Computed values

| Formula | Space group | Theory | Result | measured |
|---|---|---|---|---|
| HClO | P41 | r²SCAN+D4 | theoretical density 1.48 g cm⁻³; energy relative to competing phases 178 meV/atom | - |
| MgIrGe | Pnma | r²SCAN | shear modulus μ 49 GPa; Young's modulus 132 GPa | - |
| BiTeI | P3m1 | r²SCAN with spin-orbit coupling | r2SCAN+SOC band gap 0.39 eV | optical gap = 0.45 eV (295 K, indirect edge, includes participating phonon energy, absorption edge) |
| cubic K2GeF6 | - | HSE | calculated band gap E_g 8.73 eV | - |